Computed values

trigonal B6 Cr1 Hf2 in P-31m, Zr_Hf center, 1 in every 6 substituted; r2SCAN meta-GGA; lattice parameter a: 5.351 Å; lattice parameter c: 3.403 Å; average distance from the impurity site to the 12 nearest atoms: 2.483 Å; per-atom volume change ΔV/V0: 0.504 %
Ruddlesden-Popper Ba2SnO4 in I4/mmm, Na substituting for Ba, 1 in 10; r2SCAN meta-GGA; lattice parameter a: 4.155 Å; lattice parameter c: 13.25 Å; average distance from the impurity site to the 9 nearest atoms: 2.874 Å; per-atom volume change ΔV/V0: -0.671 %
cubic Hg1 Mg3 Te4 in P-43m, Se_Te center, 1 in every 16 substituted; r2SCAN meta-GGA; lattice parameter a: 6.460 Å; average distance from the impurity site to the 4 nearest atoms: 2.644 Å; per-atom volume change ΔV/V0: -1.423 %
tetragonal Fe2 Mn1 Pd1 Ti4 in P4/mmm; DFT (PBEsol); lattice parameter a: 4.177 Å; lattice parameter c: 6.042 Å; ρ: 7.316 g/cm³; ⟨dNN⟩: 2.557 Å; average distance d_avg from Mn to the 8 nearest atoms: 2.535 Å; average distance d_avg from Fe to the 8 nearest atoms: 2.578 Å
monoclinic Al2 Ge1 Mg1 O6 in C2/c, Ag_Mg center, 1 in every 4 substituted; HSE06 hybrid DFT; lattice parameter a: 8.767 Å; cell parameter along the b axis: 10.37 Å; lattice parameter c: 5.577 Å; average distance from the impurity site to the 6 nearest atoms: 2.383 Å; per-atom volume change ΔV/V0: 1.840 %
BaCa3Al8 in P3m1; DFT (PBEsol); lattice parameter a: 5.734 Å; lattice parameter c: 9.239 Å
tetragonal Si1 Ti1 Zr1 in P4/nmm; r2SCAN meta-GGA; lattice parameter a: 3.796 Å; lattice parameter c: 7.338 Å; ρ: 5.250 g/cm³; ⟨dNN⟩: 2.713 Å; closest atom–atom distance: 2.678 Å
cubic In1 Pd1 in Pm-3m, Na_In center, 1 in every 16 substituted; r2SCAN meta-GGA; lattice parameter a: 3.268 Å; average distance from the impurity site to the 8 nearest atoms: 2.925 Å; per-atom volume change ΔV/V0: 0.159 %
rhombohedral Be2 F8 K2 Sr1 in R-3m, Li_Be center, 1 in every 8 substituted; r2SCAN meta-GGA; lattice parameter a: 5.391 Å; lattice parameter c: 20.57 Å; average distance from the impurity site to the 4 nearest atoms: 1.769 Å; per-atom volume change ΔV/V0: 1.529 %
trigonal O6 Os1 Ru1 Sr1 in P312, N_O center, 16.7% N doping; r2SCAN meta-GGA; lattice parameter a: 5.287 Å; lattice parameter c: 5.254 Å; average distance from the impurity site to the 2 nearest atoms: 1.839 Å; per-atom volume change ΔV/V0: 0.127 %
kesterite Cu2ZnSnSe4, Cr_Cu center (site 1 of 2), 1 in every 8 substituted; r2SCAN meta-GGA; lattice parameter a: 5.725 Å; lattice parameter c: 11.46 Å; average distance from the impurity site to the 4 nearest atoms: 2.531 Å; per-atom volume change ΔV/V0: 1.506 %
double perovskite Ca2NiWO6, Pt_Ni center, 1 in every 4 substituted; HSE06 hybrid DFT; lattice parameter a: 5.486 Å; cell parameter along the b axis: 5.644 Å; lattice parameter c: 9.411 Å; average distance from the impurity site to the 6 nearest atoms: 2.209 Å; per-atom volume change ΔV/V0: 2.551 %
Ca2MgAg3 in P-3m1, Hf substituting for Ca (site 2 of 3), 1 in 12; r2SCAN meta-GGA; lattice parameter a: 5.034 Å; lattice parameter c: 12.28 Å; average distance from the impurity site to the 8 nearest atoms: 2.856 Å; per-atom volume change ΔV/V0: -1.462 %
Sc3S4 in Cmmm, P substituting for S (4-fold site), 25% P; r2SCAN meta-GGA; lattice parameter a: 7.534 Å; cell parameter along the b axis: 10.24 Å; lattice parameter c: 3.723 Å; average distance from the impurity site to the 4 nearest atoms: 2.568 Å; per-atom volume change ΔV/V0: 2.612 %
tetragonal Al1 Cr1 Cu1 in P4/nmm; r2SCAN meta-GGA; lattice parameter a: 2.942 Å; lattice parameter c: 8.515 Å
monoclinic Co1 Pd2 in C2/m; DFT (PBEsol); lattice parameter a: 10.09 Å; cell parameter along the b axis: 2.681 Å; lattice parameter c: 6.187 Å; ρ: 11.22 g/cm³; ⟨dNN⟩: 2.516 Å; angle β between the conventional lattice vectors a and c: 106.1 deg
RhPt3Sb8 in R-3; r2SCAN meta-GGA; lattice parameter a: 9.181 Å; lattice parameter c: 11.21 Å; ρ: 10.12 g/cm³; ⟨dNN⟩: 2.666 Å; closest atom–atom distance: 2.647 Å
cubic Al1 Cr4 V1 in F-43m; r2SCAN meta-GGA; lattice parameter a: 6.675 Å
trigonal Hf1 Se10 Sn4 in P-3m1, As_Se center (site 3 of 5), 1 in every 30 substituted; r²SCAN+D3(BJ); lattice parameter a: 3.819 Å; lattice parameter c: 30.68 Å; average distance from the impurity site to the 3 nearest atoms: 2.688 Å; per-atom volume change ΔV/V0: -1.015 %
orthorhombic Ge6 Ta2 W1 in C222; r2SCAN meta-GGA; lattice parameter a: 4.915 Å; cell parameter along the b axis: 8.595 Å; lattice parameter c: 6.697 Å; ρ: 11.52 g/cm³; ⟨dNN⟩: 2.637 Å; closest atom–atom distance: 2.629 Å
tetragonal Ir2 Pd1 Zr1 in P4/mmm; r2SCAN meta-GGA; lattice parameter a: 3.991 Å; lattice parameter c: 3.918 Å
monoclinic Ca1 Ga4 O7 in C2/c, Se_O center (site 1 of 4), 1 in every 14 substituted; r2SCAN meta-GGA; lattice parameter a: 13.77 Å; cell parameter along the b axis: 9.344 Å; lattice parameter c: 5.635 Å; average distance from the impurity site to the 2 nearest atoms: 2.322 Å; per-atom volume change ΔV/V0: 7.403 %
palmierite-type Ba3Nb2O8, Rh_Nb center, 1 in every 4 substituted; DFT (PBEsol); lattice parameter a: 5.959 Å; lattice parameter c: 21.24 Å; average distance from the impurity site to the 4 nearest atoms: 1.834 Å; per-atom volume change ΔV/V0: -1.362 %
monoclinic Ba1 O8 P2 Si1 in C2/m, S_O center (4-fold site), 1 in every 24 substituted; HSE06 hybrid DFT; lattice parameter a: 8.072 Å; cell parameter along the b axis: 4.970 Å; lattice parameter c: 7.823 Å; average nearest-neighbor distance at the doped site: 1.984 Å; per-atom volume change ΔV/V0: 3.431 %